thermal ALD of Ti5Si3 on Si/Ti-terminated Ti5Si3(0001) from TiCpCl3, then SiCl4, then H2, doses: 10 Pa for 2 s then 100 Pa for 10 s then 100 Pa for 10 s, with 5 s purges by a mean-field microkinetic model on rev-vdW-DF2 (worse than guessing on published processes) (remark: this model missed its lab check; the model has no sink for the precursor's carbon, so any that stays limits growth; some by-products' volatility is assumed; no growth of Ti5Si3, with solid TiCl3 favoured; that may be false, as this functional puts deposition too far uphill) → net number of Si atoms deposited per unit area per cycle at 100 °C 0.00 atoms/nm², net number of Ti atoms deposited per unit area per cycle at 100 °C 0.00 atoms/nm²
thermal ALD of TiSi2 on Si-terminated C49-TiSi2(021) (axes a < c < b) from Ti(N(CH3)2)2Cl2, then Si3H8, doses: 10 Pa for 2 s then 100 Pa for 10 s, with 5 s purges by a mean-field microkinetic model on optB88-vdW//rev-vdW-DF2 (worse than guessing on published processes) (remark: this model missed its lab check; growth from the precursor alone may be false; the model has no sink for the precursor's carbon, so any that stays limits growth; some by-products' volatility is assumed; no growth of TiSi2, with solid Si3N4 favoured; that may be false, as this functional puts deposition too far uphill; the precursor alone deposits more if its residues can form a compound; not yet steady) → net number of Si atoms deposited per unit area per cycle at 300 °C 0.16 atoms/nm², net number of Ti atoms deposited per unit area per cycle at 300 °C 0.078 atoms/nm²